Simulation summary

A N-on-O substitution in monoclinic HfO2 was studied in HSE (remark: the host may rearrange around N_O(+6); N_O(+6) may not be converged; shallow levels aren't counted), where its highest stable charge equals 6 e.